boron at the Σ9 (221)[1-10] symmetric tilt grain boundary in bcc tungsten, one segregated atom for every 0.90 nm² of boundary by RPBE (remark: the same calculation in r2SCAN missed its lab check) => segregation energy at the most stable site, relative to an interstitial site in bulk W (negative = favorable segregation) -3.22 eV
Co at the Σ9 (221)[1-10] symmetric tilt grain boundary in fcc Rh, substituting for Rh, 4.62 solute atoms per nm² by r2SCAN => smallest distance between an cobalt atom and any rhodium atom 2.39 Å, minimum Co–Co separation 2.69 Å, cobalt solute charge by Bader partitioning 0.39 e, normal expansion relative to the clean grain boundary -0.16 Å, Co solute magnetic moment 2.11 μB
Mo(110), with half a layer of O in threefold hollows (2×1), band of the symmetric N-H stretch of weakly hydrogen-bonded NH2 bonded to two Mo (one mode per cell) at the reacting site after the step NH3 → NH2* + H* (NH3 dissociates at a bond to H), 1.1 nm² cell by r²SCAN+rVV10 (remark: such values missed their lab check in r2SCAN+rVV10; the product may have lower forms) => harmonic frequency 3379 cm⁻¹, harmonic frequency with H replaced by D 2442 cm⁻¹
a 4-atom Zn cluster on graphene, unreacted with the surface by r²SCAN+rVV10 (remark: this method missed its lab check) => heaped or upright minus flat-lying energy difference -0.56 eV
hydroxylated monoclinic ZrO2 (-111) facet with 4.5 μ-OH groups per nm², N atom (bonded to 2 C and Ti, and to Zr of the surface; N-C 1.47 Å, N-Ti 2.05 Å, N-surface Zr 2.38 Å) of intact adsorbed Ti(NMe2)4, surface coverage 0.75 nm⁻² by r²SCAN ΔSCF on r²SCAN+rVV10 geometries (remark: not checked against measurements; a bond of the surface opens) => N 1s BE shift (ref. N bonded to 2 C and Ti in TDMAT gas) -0.30 eV, initial-state part of the N 1s shift (relative to N bonded to 2 C and Ti in gaseous Ti(NMe2)4) 0.79 eV, final-state (screening) part of the N 1s shift (relative to N bonded to 2 C and Ti in gaseous Ti(NMe2)4) -1.09 eV
reaction TiCpCl3* → TiCpCl2* + Cl* on Si-terminated C54-TiSi2(111) precovered with 3.7 N(CH3)2 per nm², lateral cell area: 1.36 nm² by rev-vdW-DF2 (remark: this method missed its lab check on clean surfaces' barriers; the layer rearranges into a higher form than its reference, and a lower one may exist) => ETS − EIS, with the adsorbed reactant as initial state 1.27 eV, transition-state energy referenced to the vapour-phase reactant 0.64 eV
ordered Hf0.5Zr0.5O2 (space group No. 7), Co dopant on a Hf site, polar orthorhombic phase, Hf and Zr in alternate (001) planes, charge 0, spin 5/2, about C1 symmetry, nucleus: O with 1 Hf at 2.02 Å, 1 Co at 2.09 Å and 1 Zr at 2.12 Å, 2.09 Å from the atom with the most spin by HSE06 (remark: a lower, rearranged state exists) => oxygen-17 hyperfine interaction tensor eigenvalue closest to zero -7.54 MHz, ¹⁷O principal hyperfine coupling constant (middle by magnitude) -9.65 MHz, ¹⁷O A-tensor eigenvalue of largest magnitude -19.4 MHz, core spin-polarisation contribution to A_iso(¹⁷O) 3.74 MHz
wurtzite aluminium nitride, N vacancy next to a Ga dopant on an Al site, total magnetization (μB): 0 for q = +1, 1 for q = 0 by r2SCAN => configuration-coordinate difference ΔQ between the q = +1 and q = 0 equilibrium geometries 1.91 amu^½ Å, largest single-atom relaxation between charge states +1 and 0 0.16 Å